Simulation summary

## Ga$_3$PAsSb [P3m1], +1.5% biaxial strain in the (0001) plane
LDA results
near-Fermi-level density of states (DOS, window half-width ≈ 0.2 eV): 0.032 states/eV per atom
strain energy: 4.954 meV atom⁻¹
avg. in-plane stress (+ = tension): 2.204 GPa

## AgCuZn$_2$ [P4/mmm]
PBEsol results
near-Fermi-level density of states (DOS, window half-width ≈ 0.2 eV): 0.230 states/eV per atom
average electron speed at the Fermi level: 12.25 10⁵ m/s

## IrCuAl$_3$ [P3m1]
PBEsol results
near-Fermi-level density of states (DOS, window half-width ≈ 0.2 eV): 0.200 states/eV per atom

## ε-TaN [P$\bar{6}$2m], +3% biaxial strain in the (0001) plane, other dimensions held
rVV10 results
near-Fermi-level density of states (DOS, window half-width ≈ 0.2 eV): 0.100 states/eV per atom

## TiNb$_2$CN$_2$ [Imm2], +0.75% uniaxial strain along [001]
PBE results
near-Fermi-level density of states (DOS, window half-width ≈ 0.2 eV): 0.345 states/eV per atom

## NbAg [Pm-3m]
PBEsol results
near-Fermi-level density of states (DOS, window half-width ≈ 0.2 eV): 0.887 states/eV per atom
average electron speed at the Fermi level: 3.481 10⁵ m/s

## W$_2$CoPt [Pmm2]
revTPSS results
near-Fermi-level density of states (DOS, window half-width ≈ 0.2 eV): 0.562 states/eV per atom
average electron speed at the Fermi level: 4.518 10⁵ m/s

## In3AsSb2 [P3m1], +1% biaxial strain in the (0001) plane
PBEsol results
near-Fermi-level density of states (DOS, window half-width ≈ 0.2 eV): 0.045 states/eV per atom
strain energy: 1.853 meV atom⁻¹
avg. in-plane stress (+ = tension): 0.901 GPa

## ordered PtSi$_{0.25}$Ge$_{0.75}$ [Pm]
PBEsol results
near-Fermi-level density of states (DOS, window half-width ≈ 0.2 eV): 0.240 states/eV per atom

## Fe$_2$PI [R$\bar{3}$m]
AM05 results
near-Fermi-level density of states (DOS, window half-width ≈ 0.2 eV): 0.983 states/eV per atom
average electron speed at the Fermi level: 1.989 10⁵ m/s
spin polarisation of the electronic states near the Fermi level: -47.10 %
maximum local spin moment: 1.019 μ_B

## WC-type MoN [P-6m2]
BLYP results
near-Fermi-level density of states (DOS, window half-width ≈ 0.2 eV): 0.547 states/eV per atom
average electron speed at the Fermi level: 6.215 10⁵ m/s

## Pd$_2$NiPtGe$_4$ [Pm], -3% biaxial strain in the (100) plane
PBEsol results
near-Fermi-level density of states (DOS, window half-width ≈ 0.2 eV): 0.266 states/eV per atom
strain energy: 17.86 meV atom⁻¹
avg. in-plane stress (+ = tension): -5.987 GPa

## ScMg [Pm-3m], on the lattice of ScAg
PBEsol results
near-Fermi-level density of states (DOS, window half-width ≈ 0.2 eV): 1.170 states/eV per atom
average electron speed at the Fermi level: 3.139 10⁵ m/s

## Ta$_2$Ru$_2$CN$_3$ [P3m1]
PBE results
near-Fermi-level density of states (DOS, window half-width ≈ 0.2 eV): 0.619 states/eV per atom

## Ba$_2$BiTaO$_6$ [P4/mmm], on the lattice of Sr2BiTaO6
PBE results
remark: doubtful
near-Fermi-level density of states (DOS, window half-width ≈ 0.2 eV): 0.102 states/eV per atom

## InFeO$_3$ [R$\bar{3}$c], on the lattice of InAlO3
PBEsol results
near-Fermi-level density of states (DOS, window half-width ≈ 0.2 eV): 0.612 states/eV per atom
spin polarisation of the electronic states near the Fermi level: -49.86 %
maximum local spin moment: 1.980 μ_B

## NbSnS$_4$ [C2/m]
PBEsol results
near-Fermi-level density of states (DOS, window half-width ≈ 0.2 eV): 0.414 states/eV per atom

## bcc Mo
vdW-DF-cx results
near-Fermi-level density of states (DOS, window half-width ≈ 0.2 eV): 0.626 states/eV per atom
average electron speed at the Fermi level: 7.934 10⁵ m/s

## NbTi$_2$Si$_6$ [C222], -1.5% uniaxial strain along [010]
PBE results
near-Fermi-level density of states (DOS, window half-width ≈ 0.2 eV): 0.306 states/eV per atom
strain energy: 3.606 meV atom⁻¹
uniaxial stress σ (positive in tension): -5.231 GPa

## Ag$_2$AlSn [P$\bar{6}$m2]
PBE results
remark: doubtful
near-Fermi-level density of states (DOS, window half-width ≈ 0.2 eV): 0.298 states/eV per atom

## PdNiCo2Sn4 [P-3m1]
r2SCAN results
near-Fermi-level density of states (DOS, window half-width ≈ 0.2 eV): 0.551 states/eV per atom

## AgGaSSe, free-standing 2D crystal
PBE+D4 results
near-Fermi-level density of states (DOS, window half-width ≈ 0.2 eV): 1.096 states/eV per atom

## Hf$_2$N [P4$_2$/mnm]
rVV10 results
near-Fermi-level density of states (DOS, window half-width ≈ 0.2 eV): 0.425 states/eV per atom

## Co$_2$ZrSi$_6$ [P$\bar{3}$m1], +1% biaxial strain in the (11-20) plane
TPSS results
near-Fermi-level density of states (DOS, window half-width ≈ 0.2 eV): 0.297 states/eV per atom